Simulation summary

In the lab, BaTiO3 (perovskite, P4mm) shows a band gap of 3.3 eV (approximate). According to GGA-PBEsol, BaTiO3 (Amm2) has a calculated energy band gap of 2.34 eV.

At the TPSS level, MnFe2Pd2Ni7 (Pmm2) (+1.6% uniaxial strain along [010]) shows a calculated energy band gap of 0.00 eV.

According to GGA-PBEsol, strontianite (strontium carbonate) (Pnma) has a calculated energy band gap of 4.35 eV.

According to HSE06@PBE, GaAlPAs (R3m) (+1% biaxial strain in the (11-20) plane, other dimensions held) has a calculated energy band gap of 1.90 eV.

According to LDA, the indium gallium aluminum antimonide InGaAlSb3 (Imm2) ((100) in-plane biaxial strain of +2%) has a calculated energy band gap of 0.00 eV.

As measured, unstrained ZrO2 (tetragonal, P42/nmc) has a band gap of 5.8 eV. At the LDA level, tetragonal zirconia ((110) in-plane biaxial strain of -1%) shows a calculated energy band gap of 3.91 eV.

According to WC, the lithium lanthanum vanadium arsenide LiLaVAs2 (Pmmm) (magnetic moments reversed on every other (100) plane) has a calculated energy band gap of 0.00 eV.

In experiments on Mg2SiO4 (forsterite, Pnma), the band gap is 8.7 eV (300 K, normal-incidence specular reflectance). According to GW (G0W0 from PBE), Mg2SiO4 (magnesium orthosilicate) (I4/mmm) has a calculated energy band gap of 5.80 eV.

According to GGA-PBE, an isolated sheet of SbVN2Cl2 (biaxial in-plane strain ε = +1.6%) has a calculated energy band gap of 0.00 eV.

According to r²SCAN, ordered Si2.5Ge0.5C2 (R3m) (at a pressure of 2.5 GPa) has a calculated energy band gap of 0.00 eV.

When MgTi2O5 (Cmcm) is measured, the band gap is 3.6 eV (298 K). At the GGA-PBEsol level, karrooite (magnesium dititanate) (Cmcm) shows a calculated energy band gap of 2.82 eV.

According to PBEsol+SOC, an isolated sheet of titanium rhenium sulfide TiReS4 (biaxial in-plane strain ε = +0.75%) has a calculated energy band gap of 0.00 eV.